Ge2 Nb1 Ti1 Y2 (space group P-4m2) was studied in r2SCAN, where its ΔE_f equals -0.79 eV atom⁻¹.
ordered TiGe0.5Si0.5 (space group Amm2) was studied in SCAN, where its ΔE_f equals -0.45 eV atom⁻¹.
ordered Mg0.75Zn0.25Pt (space group I4/mmm) was studied in optPBE-vdW, where its ΔE_f equals -0.83 eV atom⁻¹.
Within RPA@r²SCAN, CuPt-ordered InGaP2 (space group R3m) is found to have a ΔE_f of -0.38 eV atom⁻¹.
K2Na2SeTe (space group P4mm) was studied in PBEsol, where its ΔE_f equals -1.03 eV atom⁻¹.
Within PBEsol, Cu3 Ge2 Si1 Ti3 (space group P-62m) is found to have a ΔE_f of -0.52 eV atom⁻¹.
Within RPA@r²SCAN, RhPb2 (space group I4/mcm) (remark: doubtful: it includes the strain energy of another functional's geometry) is found to have a ΔE_f of -0.13 eV atom⁻¹.
Sc4Ru3In (space group P4/mmm) was studied in rMS-RPBEl (remark: doubtful: it includes the strain energy of another functional's geometry), where its ΔE_f equals -0.50 eV atom⁻¹.
Ca2 Co1 Ni2 (space group C2/m) was studied in HSE06 (remark: not the ground state), where its ΔE_f equals -0.08 eV atom⁻¹.
Within LAK, A15 Mo3Sn (space group Pm-3n) is found to have a ΔE_f of 0.10 eV atom⁻¹.
ordered In0.75Ga0.25As0.75Sb0.25 (space group R3m) was studied in MACE-MPA-0 (machine-learned potential), where its ΔE_f equals -0.23 eV atom⁻¹.
Mo3N (space group P-6m2) was studied in PBEsol, where its ΔE_f equals -0.15 eV atom⁻¹.
Hf1 Mo3 V2 (space group Cmmm) was studied in PET-MAD-S 1.6 (machine-learned potential), where its ΔE_f equals -0.04 eV atom⁻¹.
Within HSE06, Cs2LiAgThO4 (space group Cm) is found to have a ΔE_f of -1.98 eV atom⁻¹.
AuCuGa4 (space group P4/mmm) was studied in LAK, where its ΔE_f equals -0.12 eV atom⁻¹.
Hf2 Nb3 Pt1 (space group R-3m) was studied in r²SCAN+SOC, where its ΔE_f equals -0.38 eV atom⁻¹.
Within LDA, ordered PbGe0.5Sn0.5 (space group Pmm2) is found to have a ΔE_f of 0.17 eV atom⁻¹.
Within PBEsol, In2 Ni1 (space group P4/mmm) is found to have a ΔE_f of -0.11 eV atom⁻¹.
Within vdW-DF2, La2RuCuZn4 (space group Amm2) is found to have a ΔE_f of -0.38 eV atom⁻¹.
ordered TiSb0.5P0.5 (space group P63/mmc) was studied in rSCAN, where its ΔE_f equals -1.03 eV atom⁻¹.
ordered LaGaTe0.5Se1.5 (space group Pm) was studied in BLYP (remark: doubtful: it includes the strain energy of another functional's geometry), where its ΔE_f equals -1.33 eV atom⁻¹.
Au3 Mg1 (space group I4/mmm) was studied in r2SCAN, where its ΔE_f equals -0.40 eV atom⁻¹.
Ni1 Pt1 Si4 (space group R-3m) was studied in HSE06, where its ΔE_f equals -0.39 eV atom⁻¹.
Within HSE06, C5 Ti3 W2 (space group P-6m2) (remark: doubtful: it includes the strain energy of another functional's geometry) is found to have a ΔE_f of -0.22 eV atom⁻¹.